PBEsol on HSE06 geometries gives a missing Zn atom in wurtzite zinc oxide (charge 0, spin 1, about Cs symmetry, nucleus: Zn with 4 O at 1.94 to 2.00 Å, 2.0 Å from the atom with the most spin, mean of 2 alike, the lower in isotropic coupling's size of 2 such) a quadrupole coupling eQVzz/h of ⁶⁷Zn of 12.1 MHz and a net spin on the atom (in its Voronoi cell) of 0.014 electrons. r²SCAN+rVV10 predicts that an inhibitor layer of imidazole (bound by imidazole → C3H3N2* + ½ H2) on clean Mo(110) (supercell area 1.54 nm², surface density 0.7 molecules per nm²) has a mean length of the C-Mo bonds to the surface of 2.34 Å, a mean length of the N-Mo bonds to the surface of 2.35 Å, a mean Bader charge of a molecule's largest adsorbed fragment of -0.78 e and a change in the cell's dipole moment from the uninhibited surface (positive if its positive end points outward) of 0.70 e Å. ωB97M-V/SMD//B3LYP-D4 with no outer waters predicts that [Ga(N₂H₅)(OH)(H₂O)₄]³⁺ in aqueous solution (octahedral, singlet, ligand bound by 1 amine N, protonated at amine N; ligand, in any protonation state: hydrazine) has an intrinsic atomic orbital charge on Ga of 1.37 e, an intrinsic atomic orbital charge on the N2H5 ligand of 1.16 e, an intrinsic atomic orbital charge on the hydroxide ligand of -0.50 e, a mean intrinsic atomic orbital charge per water ligand of 0.24 e and an intrinsic atomic orbital charge on the most positive H of 0.455 e. r²SCAN with semicore states gives an O atom (bonded to 1 In and 3 Zn at 1.98 to 2.05 Å) in amorphous InGaZnO4 of low density (5.53 g/cm³) (defect-free, quenched sample 8) (remark: such values missed their lab check; a learned potential made the glass; the sign means little, as η is near 1) a quadrupole coupling C_Q of ¹⁷O of 3.04 MHz. r²SCAN gives a Zn atom (bonded to 4 O; to 5 O without the defect; 2.43 Å from the defect) at an O vacancy holding one H (charge +1; as H on metal; the missing O was bonded to 1 In and 3 Zn; nearest metals Zn at 2.0 Å, Zn at 2.1 Å, Zn at 2.4 Å, In at 2.5 Å and In at 3.0 Å) in amorphous phase of In-Ga-Zn-O with 3:1:1 cation stoichiometry (remark: such values missed their lab check; a learned potential made the glass) a quadrupole coupling C_Q of ⁶⁷Zn of -19.6 MHz and a field-gradient asymmetry η of 0.80. harmonic transition-state theory on rev-vdW-DF2 gives CH₂CH* → CH₂* + CH* on the Si-terminated C49-TiSi₂(021) surface (a < c < b) (remark: this method missed its lab check on barriers; the barrier may be too low, as DFT didn't follow the whole path) a log10 of the forward rate constant in s⁻¹ (200 °C) of 4.4, a log10 of the forward rate constant in s⁻¹ (300 °C) of 5.9, a log10 of the forward rate constant in s⁻¹ (400 °C) of 6.9 and a log10 of the backward rate constant in s⁻¹ (300 °C, per site at unit coverages) of 2.6. rev-vdW-DF2 on r²SCAN+rVV10 geometries gives one Ru atom on a free-standing GaSe monolayer missing one Se atom from its upper face (remark: the same calculation in r2SCAN+rVV10 missed its lab check; the highest hop lies on one face, not in the crossing) an energy relative to the free atom (at the transition state for passing through) of -1.90 eV and an energy relative to an adatom on the pristine sheet (at the transition state for passing through) of -0.03 eV. r²SCAN-D4/SMD//B3LYP-D4 with 12 explicit outer waters gives the loss of H⁺ from [Y(OH)₂(H₂O)₅]⁺ to give [Y(OH)₃(H₂O)₄] in water (remark: the same calculation in ωB97M-V/SMD missed its lab check; the method's mean absolute error on like measurements is 2.6 log units) a pKa at 25 °C of 8.4. DD-PBE0 gives N on O's site in amorphous In-Ga-Zn oxide (In:Ga:Zn = 4:1:1) (at an O site originally bonded to In at 2.14 Å, In at 2.18 Å, In at 2.24 Å, In at 2.40 Å, Fermi level at the conduction band minimum, against ½N2 and ½O2) (remark: a learned potential made the glass; not checked against measurements, and a related check on crystals missed; a single hole may be bound too weakly; one site in one model) a formation energy (charge 0) of 4.82 eV. RPBE predicts that Sc2RuIn in P4/mmm (remark: not checked against measurements) has a squared Drude plasma energy (along a) of 12.8 eV² and a squared Drude plasma energy (along c) of 25.4 eV². r²SCAN+rVV10 gives one He atom in amorphous Si3N4 (at one cell's lowest site, centred 2.61 Å from the nearest atom of the undisturbed glass, closest contact He to N 2.63 Å, at rest) (remark: a learned potential made the glass) a Bader charge of He of -0.03 e, a largest displacement of an atom of the glass of 0.03 Å and a strain energy of the glass of 0.01 eV. GGA-PBEsol predicts that interstitial H at the (114)[1-10] symmetric tilt grain boundary in C11b WSi₂ (0.82 nm² per solute atom) (remark: not checked against measurements) has a Rice-Wang change in the work of separation per solute atom (negative if embrittling) (solute at its most stable site on either fracture surface) of -0.79 eV.